{"formula": "dipalladium silicide", "sg": "No. 189", "case": "freestanding (11-20) thin film (t = 0.32 nm), 5 atomic layers thick, different top and bottom surfaces, top Pd-terminated and truncated 0.44 Å above the next Pd layer down, conduction along [0001] at 300 K", "xc": "r²SCAN", "remark": "not checked against measurements", "ballistic conductance per width [G₀/nm]": 1.89, "ballistic conductance per cross-sectional area [×10¹⁵ S/m²]": 0.451, "ratio to the bulk's ballistic conductance per area": 0.962, "ratio to the bulk's conductivity (at the same constant relaxation time)": 0.508}
{"formula": "single Bi atom on freestanding pristine monolayer GaSe", "xc": "HSE06+rVV10 on r²SCAN+rVV10 geometries", "remark": "not checked against measurements; assumes that the spin changes freely", "barrier to pass through the sheet from where it lands [eV]": 2.22}
{"formula": "aqueous cleavage of the Ga-O bond of Ga(OH)2(H2O)-OZn(OH)(H2O)2 (a cluster model of an oxide of In, Ga, Zn or Sn, such as IGZO or ITO) by HF2⁻", "case": "1 M etchant, 3 more waters treated explicitly, bond from the metal to the incoming group forms first", "xc": "r²SCAN-D4/SMD//B3LYP-D4", "remark": "this method missed its lab check; the change with temperature is unreliable; the metal has fewer neighbors than in many solids, so may react far more easily than its film; the metal may hold too few waters; ωB97M-V's barriers on metals are below measured ones; forms with a further bridge, which can be much lower, were left out", "log10 of the Eyring rate per bond in s⁻¹ (80 °C, 1 mol/L of etchant)": 8.5}
{"formula": "monoclinic hafnium(IV) oxide", "sg": "No. 14", "case": "native hafnium interstitial, spin-polarized, total moment 1 μB at charge state +1 and 0 μB at charge state 0, not the lowest-energy structure but a metastable one at charge state 0", "xc": "r²SCAN", "remark": "one vibration describes it poorly; such values missed their lab check", "Huang Rhys factor (charge +1, from the geometry of charge 0)": 34, "effective phonon energy (charge +1, along the +1/0 configuration coordinate) [meV]": 16, "Huang Rhys factor (charge 0, from the geometry of charge +1)": 32, "effective phonon energy (charge 0, along the +1/0 configuration coordinate) [meV]": 15}
{"formula": "Ce-substituted Pca2₁ Hf0.5Zr0.5O2, 12.5% of cation sites", "case": "film orientation (111), 0% biaxial strain, Hf14Zr14Ce4O64 simulation cell, one quasi-random structure", "xc": "GGA-PBEsol", "remark": "not checked against measurements", "mean static permittivity (at fixed strain)": 27.2, "static permittivity normal to the film (at fixed strain)": 27.2, "mean optical permittivity": 5.66, "static permittivity along the long axis a (at fixed strain)": 23.5, "static permittivity along b (at fixed strain)": 29.0, "static permittivity along the polar axis c (at fixed strain)": 28.9}
{"formula": "dissociative electron attachment to gas-phase AsH2(SH) forming SH⁻ and AsH2", "xc": "B2GP-PLYP-D3(BJ)//ωB97X-D3(BJ)", "remark": "not checked against measurements", "thermochemical threshold energy at 0 K [eV]": 0.32}
{"formula": "the aqueous equilibrium [SiF2(OH)3]⁻ + HF ⇌ [SiF3(OH)2]⁻ + H2O", "xc": "ωB97M-V/SMD//B3LYP-D4 with 12 explicit outer waters plus a DLPNO-CCSD(T) correction found without them", "remark": "not checked against measurements, and ωB97M-V/SMD's mean absolute error on binding constants is 1.8 log units", "log10 of the equilibrium constant at 25 °C": 5.6}
{"formula": "amorphous InGaZnO4 (cooled at 3 K/ps)", "case": "Zn atom (bonded to 4 O at 1.98 to 2.01 Å), defect-free, quenched sample 8", "xc": "HSE06 on r²SCAN geometries", "remark": "such values missed their lab check; a learned potential made the glass", "quadrupole coupling C_Q of ⁶⁷Zn [MHz]": -13.1}
{"formula": "Co", "sg": "Fm-3m", "case": "N migration by the interstitial mechanism, ferromagnetic", "xc": "PBEsol + harmonic transition-state theory on rescaled RPBE geometries and vibrations", "remark": "the same calculation in RPBE missed its lab check on diffusivities", "log10 of the diffusivity in m²/s (100 °C)": -29.1, "log10 of the diffusivity in m²/s (400 °C)": -18.9, "log10 of the diffusivity in m²/s (800 °C)": -14.2, "activation energy of diffusion (Arrhenius slope at 400 °C) [eV]": 1.69, "log10 of the diffusion prefactor D0 in m²/s (400 °C)": -6.2}
{"formula": "reaction Ru(tmm)(CO)3* → Ru(CH2C(CH)CH2)(CO)3* + H* on Ru(0001) precovered with 3.8 NH per nm²", "case": "1.59 nm² cell, tmm: trimethylenemethane", "xc": "harmonic transition-state theory on optB88-vdW//rev-vdW-DF2", "remark": "the same calculation in rev-vdW-DF2 missed its lab check on clean surfaces' barriers; an adsorbed state may be short-lived; may be too fast, as any rise to the separated fragments isn't counted", "log10 of the forward rate constant in s⁻¹ (200 °C)": 9.0, "log10 of the forward rate constant in s⁻¹ (300 °C)": 9.7, "log10 of the forward rate constant in s⁻¹ (400 °C)": 10.2}
{"formula": "amorphous SiO2 surface with 4.1 OH groups per nm²", "case": "band of the bend of CH bonded to two C and Hf (the 5th highest in wavenumber of 5 such; 3 modes per cell) at the reacting site before the step O-H* + O-Hf(C5H5)(NMe2)2* → (O)2Hf(C5H5)(NMe2)* + HNMe2 (earlier: HfCp(NMe2)3 binds at O-H and loses NMe2 as HNMe2), slab model with a cell area of 1.5 nm²", "xc": "GGA-PBEsol", "remark": "not checked against measurements; one small patch, and a learned potential made the glass", "infrared intensity (per cell, field normal to the surface) [km/mol]": 80}
{"formula": "gas-phase reaction Al(CH3)I2 → Al(CH3)I + I", "xc": "r²SCAN-D4//PBE0-D3(BJ)", "remark": "not checked against measurements", "reaction enthalpy at 298 K [kJ/mol]": 330.1}
{"formula": "the gas-phase reaction SiMe2(NMe2)2 + HF → SiMe2F(NMe2) + HNMe2", "xc": "r²SCAN-D4//PBE0-D3(BJ)", "remark": "not checked against measurements", "reaction enthalpy at 298 K [kJ/mol]": -97.4}
{"formula": "ionizing electron–Au(OH) collision yielding OH⁺ + Au + 2e in the gas phase", "xc": "PBE0-D3(BJ)//ωB97X-D3(BJ)", "remark": "not checked against measurements", "thermochemical threshold energy at 0 K [eV]": 15.20}
{"formula": "Ir", "sg": "Fm-3m", "case": "Cr on Ir's site at the coherent twin boundary on (111)", "xc": "r²SCAN", "remark": "this method missed its lab check", "change in the fault energy per 1% of sites (estimated for a dilute random solution) [mJ/m²]": -5.3}
{"formula": "Σ13 (431)[-111] symmetric tilt grain boundary in rock-salt MgO", "xc": "GGA-PBEsol", "remark": "not checked against measurements", "grain boundary energy [J/m²]": 2.295}
{"formula": "HfO2, tetragonal, S.G. P42/nmc, 6.25% of cation sites occupied by Si", "case": "0 GPa, Hf30Si2O64 quasirandom supercell, single configuration", "xc": "GGA-PBEsol", "remark": "the same calculation in r2SCAN+rVV10 missed its lab check; the tetragonal cell is distorted, and is tetragonal only on average; the cell is held, and may deform if free; functionals disagree widely", "mean static permittivity (at fixed strain)": 45.2, "lowest principal static permittivity (at fixed strain)": 20.3, "middle principal static permittivity (at fixed strain)": 47.2, "highest principal static permittivity (at fixed strain)": 68.2}
{"formula": "the reaction SiICH3* → CH3* + SiI* on Si-terminated Mo3Si(110)", "xc": "RPBE//rev-vdW-DF2", "activation barrier from the adsorbed reactant [eV]": 1.53}
{"formula": "organosilicate glass (SiCOH) with CH3/Si = 2/3 (Si27C18O45H54 model)", "case": "one H2 molecule, deepest energy well in a single cell, centered 3.07 Å from the closest atom of the undisturbed matrix, with a closest contact of 2.88 Å between H and O", "xc": "PBE0-D3(BJ) on r²SCAN+rVV10 geometries", "remark": "not checked against measurements; the glass is a bond-switching model", "solution energy (from the free gas, negative if bound) [eV]": -0.13}
{"formula": "second transition state in the aqueous cleavage of the Si-O bond of Si(OH)3-OHf(OH)3 (a cluster model of a silicate of Hf) by F⁻", "case": "3 further explicit waters, etchant at 1 mol/L, associative path; at this point: Si-O breaks", "xc": "ωB97M-V/SMD//B3LYP-D4", "Si-O Wiberg bond order (bond to the leaving group)": 0.24, "intrinsic atomic orbital charge on the central Si [e]": 1.92, "intrinsic atomic orbital charge on the leaving O [e]": -0.84}
{"formula": "reaction MoH((CH3)3CN)2Cl* + H* → Mo((CH3)3CN)2Cl* + H2* on Mo(110)", "xc": "rev-vdW-DF2", "remark": "this method puts whole depositions too far uphill; a ligand is bound by another atom than usual", "reaction energy (each species adsorbed separately) [eV]": 1.37}
{"formula": "decomposition of adsorbed cyclo[CH(SiH)CHCHCHCH] to surface-bound cyclopentadienyl and SiH on the silicon-terminated (10-11) face of hexagonal MoSi2", "xc": "harmonic transition-state theory on optB88-vdW//rev-vdW-DF2", "remark": "the same calculation in rev-vdW-DF2 missed its lab check on barriers", "log10 of the forward rate constant in s⁻¹ (200 °C)": 5.1, "log10 of the forward rate constant in s⁻¹ (300 °C)": 6.6, "log10 of the forward rate constant in s⁻¹ (400 °C)": 7.7, "log10 of the backward rate constant in s⁻¹ (300 °C, per site at unit coverages)": 7.9}
{"formula": "boron monoarsenide", "sg": "No. 216", "case": "antiphase boundary with (110) as its boundary plane, after lateral rigid-body translation from the ideal structure, 2% in-plane biaxial tensile strain, fault spacing 30 Å", "xc": "r²SCAN", "remark": "not checked against measurements", "calculated band gap without the fault [eV]": 1.231}
{"formula": "clean Cu(111) single-crystal surface", "case": "ordered monolayer of the phosphonic acid C8H19O3P (R-PO(OH)2 → RPO3H* + ½ H2, R = octyl)", "xc": "BEEF-vdW on rev-vdW-DF2 geometries", "remark": "this kind of calculation missed its lab check", "packing density with the lowest energy per molecule (out of 3.64, 4.55 and 5.21) [molecules/nm²]": 4.55}
{"formula": "SiHCH2CHCH2 on Si-terminated RhSi(011) in the MnP structure, indexed with b < a < c", "xc": "rev-vdW-DF2", "shortest bond from adsorbate C to surface Si [Å]": 1.97, "shortest bond from adsorbate Si to surface Rh [Å]": 2.37, "longest C-C bond length within the adsorbate [Å]": 1.57, "C-Si bond length within the adsorbate [Å]": 1.90, "Si-H bond length within the adsorbate [Å]": 1.51}
{"formula": "bare C54-TiSi2(001)", "case": "surface Si atom (bonded to 2 Si and 4 Ti, and to As of the adsorbate; 0.1 Å above the adsorbate-free surface's top heavy atom) beside reacted AsH3 (split into AsH2 (on Si and Ti) and H (on Si and Ti)), coverage 0.64 per nm²", "xc": "r²SCAN on r²SCAN+rVV10 geometries", "remark": "the thin slab distorts; the surface is metastable, as it has a lower form; other products may be lower", "Bader charge of Si (ground state) [e]": -0.20, "Bader charge of Si (with the core hole, counting its charge) [e]": -0.87}
{"formula": "platinum monosilicide", "sg": "No. 62", "case": "copper replacing silicon", "xc": "PBEsol + defect scattering theory", "remark": "not checked against measurements; the crystal distorts easily, so it may depend on the cell", "residual resistivity in the dilute limit (averaged over directions) [μΩ cm per at.%]": 8.74, "residual resistivity in the dilute limit (along a) [μΩ cm per at.%]": 8.10, "residual resistivity in the dilute limit (along b) [μΩ cm per at.%]": 8.17, "residual resistivity in the dilute limit (along c) [μΩ cm per at.%]": 9.94}
{"formula": "[AlMe2Cl]2 adsorbed on hydroxylated α-Al2O3(0001), with 15.3 bridging OH per nm²", "case": "non-dissociative adsorption, θ = 0.73 nm⁻²", "xc": "HSE06-D3//r²SCAN+rVV10", "remark": "not checked against measurements; partly dissociated, with a bond stretched by over 18%", "adsorption energy (negative if bound) [eV]": -1.82}
{"formula": "zinc monoxide", "case": "nitrogen replacing oxygen, charge +2, spin 1/2, about Cs symmetry, nucleus: Zn with 4 O at 1.97 to 1.99 Å, 5.01 Å from the atom with the most spin, mean of 2 alike", "xc": "DD-PBE0 on HSE06 geometries", "remark": "this charge is never the stable one; the isotropic part lacks core polarization", "isotropic ⁶⁷Zn hyperfine coupling a [MHz]": 1.04, "axial ⁶⁷Zn hyperfine coupling b (A∥ = a + 2b) [MHz]": 0.17}
{"formula": "disordered RuO2/Ru(0001) with 3.8 OH nm⁻², a stand-in for ruthenium's native oxide", "case": "reaction O-[C4H12NSi]* + MoCl5 → O-MoCl4* + [C4H12NSi]Cl at a full inhibitor layer of bis(dimethylamino)dimethylsilane (bound by SiMe2(NMe2)2 + H* → SiC4H12N* + C2H7N; 1.9 per nm²), 1.57 nm² periodic slab model", "xc": "optB88-vdW//r²SCAN+rVV10", "remark": "not checked against measurements; a structure isn't fully relaxed; from a constrained structure, not a true saddle; its electronic state is in doubt; one patch of a glass that a learned potential made; the true top may be higher", "transition-state energy (relative to the separated reactants) [eV]": 1.64}
{"formula": "nickel monosilicide", "sg": "No. 62", "case": "aluminum replacing silicon, rich limits from the elemental reference phases or the onset of spontaneous vacancy formation, neglecting secondary compound phases", "xc": "r²SCAN", "remark": "not checked against measurements", "solution energy (Ni-rich, Al from bulk Al) [eV]": -1.12, "solution energy (Si-rich, Al from bulk Al) [eV]": -0.17}
{"formula": "second intermediate in the aqueous cleavage of the Si-Si bond of SiH2(SiH3)-SiH3 (a cluster model of silicon) by HF2⁻", "case": "3 further explicit waters, etchant at 1 mol/L, associative path; at this point: with the bond broken and a new group on the center", "xc": "ωB97M-V/SMD//B3LYP-D4", "intrinsic atomic orbital charge on the central Si [e]": 0.89, "intrinsic atomic orbital charge on the leaving Si [e]": -0.28, "Si-F Wiberg bond order (new bond)": 0.55}